Simulation summary

Within vdW-DF3-opt1, In_Si in Ba2Ga3Si (space group Fmmm) (1 in 4) is found to have an electronic DOS in a window of about ±0.4 eV centered on the Fermi energy of 0.547 states/eV per atom.
Neutral Sr_i in LiSrCrF6 (space group P312) (27-atom cell) was studied in r²SCAN, where its M_tot per cell equals 11 μB.
Within PBEsol, neutral V_Y in Y2CuGeBi (space group P63/mmc) (30-atom cell, from the pure elements) is found to have a defect formation enthalpy ΔH_f of 4.0 eV.
Within r²SCAN, the orthorhombic AgInS2 (100) surface (10.5 Å film) is found to have an E_vac − E_VBM of 5.9 eV.
the ullmannite-type IrSbSe (001) surface (space group P213) (6.2 Å film) was studied in HSE06, where its ⟨d_NN⟩ equals 2.475 Å, its slab thickness between the outermost nuclei equals 4.606 Å and its shortest interatomic distance equals 2.410 Å.
the InGaNAs (11-20) surface (space group R3m) (7.4 Å film) was studied in r²SCAN+D3(BJ), where its surface energy σ equals 0.4 J/m^2.
Within HISS+SOC, a nanosheet of HfPt2S2Se4 (space group C2/m) (2 layers) (remark: doubtful: the cells may differ in a second way, such as a distortion that only some of them made, so their differences needn't come from the stated change) is found to have a calculated smallest direct gap of 2.179 eV.
Within HSE06, the (100) surface of Hf2Nb2CN2 (space group Imm2) (8.8 Å film) is found to have a calculated bandgap of 0.0 eV.
ZrI2Cl (space group Ama2) was studied in r²SCAN+D3(BJ), where its electronic DOS in a window of about ±0.4 eV centered on the Fermi energy equals 0.445 states/eV per atom.
KNa4I5 (space group I4/mmm) was studied in PBEsol, where its lowest zone-center optical phonon frequency (negative if imaginary) equals 21.86 cm^-1.
Within HSE12, the TiTaAl (10-10) surface (space group P63/mmc) (7.9 Å film) (remark: doubtful: it includes the strain energy of another functional's geometry) is found to have a surface energy σ of 2.8 J/m^2.
Within r²SCAN, the (0001) surface of VSn2 (space group P6422) (7.3 Å film) is found to have an electronic DOS in a window of about ±0.2 eV centered on the Fermi energy of 0.531 states/eV per atom, a spin polarization P close to the Fermi level of -33.68 % and a largest atomic spin magnetic moment of 2.713 μB.
Au_Mn in KMnCO3F (space group P-6c2) (1 in 6) was studied in SCAN+rVV10 (remark: not the ground state), where its M_tot per cell equals 24 μB and its largest atomic spin magnetic moment equals 4.568 μB.
the hcp Au (11-20) surface (8.5 Å film) was studied in SevenNet-0 (machine-learned potential), where its surface energy σ equals 0.8 J/m^2. In experiments on Au (Fm-3m), the mean surface energy is 1.4 J/m² (solid-vapor).
Sc2Fe3Ir (space group R-3m) was studied in PBEsol, where its electronic DOS in a window of about ±0.4 eV centered on the Fermi energy equals 0.911 states/eV per atom, its spin polarization P close to the Fermi level equals -12.52 % and its largest atomic spin magnetic moment equals 1.804 μB.
the Hf2CuSi4 (001) surface (space group Cmcm) (3.6 Å film) was studied in BEEF-vdW, where its electronic DOS in a window of about ±0.2 eV centered on the Fermi energy equals 0.577 states/eV per atom.
Within HSE06, Rb2HOBr (space group P21/m) is found to have a shortest interatomic distance of 0.961 Å.
Within r²SCAN, the Sc2C (11-20) surface (space group R-3m) (13.2 Å film) is found to have an electronic DOS in a window of about ±0.2 eV centered on the Fermi energy of 0.680 states/eV per atom.
Within HSE06, a neutral Sn-on-Se antisite (site 2 of 5) in Pb3Sn3SSe5 (space group P3m1) (36-atom cell, from the pure elements) (remark: doubtful: it includes the strain energy of another functional's geometry) is found to have a defect formation enthalpy ΔH_f of 2.6 eV.
the RbNa2SbO4 (100) surface (space group I-42m) (14.9 Å film) was studied in MACE-MPA-0 (machine-learned potential), where its surface energy σ equals 0.5 J/m^2.
Al substituting for Zn in Cu4Zn3 (space group R-3) (8.33% Al) was studied in PBEsol, where its electronic DOS in a window of about ±0.4 eV centered on the Fermi energy equals 0.266 states/eV per atom.
Within vdW-DF2, the CdZn4S3Se2 (100) surface (space group I-4m2) (7.8 Å film) (remark: doubtful: it includes the strain energy of another functional's geometry) is found to have a surface energy σ of 0.4 J/m^2.
Within LDA, Zr_Ta in TaNbMo2C2 (space group P3m1) (1 in 4) is found to have an electronic DOS in a window of about ±0.4 eV centered on the Fermi energy of 0.394 states/eV per atom.
The (100) surface of Ba2HfS2Se2 (space group I4/mmm) (12.3 Å film) was studied in TASK, where its E_vac − E_VBM equals 4.4 eV.
Within r²SCAN, neutral V_Ti (next to 1 Co, 5 Pt, 5 Si and 4 Ti) in Ti4CoPt3Si4 (space group Pm) (24-atom cell, from the pure elements) is found to have a defect formation enthalpy ΔH_f of 3.3 eV.
Ca substituting for K (12-fold site) in K4Ru2OCl10 (space group I4/mmm) (12.5% Ca) was studied in PBEsol, where its length of lattice vector a equals 7.072 Å, its cell length c equals 16.84 Å and its volume change per atom equals -1.284 %.
Neutral V_B in Mg3BN3 (space group P4/mmm) (56-atom cell) was studied in HSE06 (remark: doubtful), where its calculated largest eigenvalue gap in the neighborhood of the Fermi level equals 0.829 eV.
Zr2PtSi2Ge (space group Pmn21) was studied in PBEsol (remark: without LO-TO splitting), where its maximum zone-center phonon frequency (no LO-TO splitting) equals 363 cm^-1.
Tl2ZnSnSe4 (space group I-42m) was studied in BEEF-vdW, where its directional harmonic mean hole mass ⟨1/m_h*⟩⁻¹ equals 0.619 m₀.
Within PBEsol, the YbFe2 (10-10) surface (space group P63/mmc) (8.6 Å film) is found to have a largest atomic spin magnetic moment of 2.252 μB.
Within r²SCAN, HfZrN2 (space group Pmmn) is found to have an electronic DOS in a window of about ±0.4 eV centered on the Fermi energy of 0.242 states/eV per atom.
the NiAu2 (001) surface (space group C2/m) (20.1 Å film) was studied in LDA (remark: doubtful: it includes the strain energy of another functional's geometry), where its surface energy σ equals 1.8 J/m^2.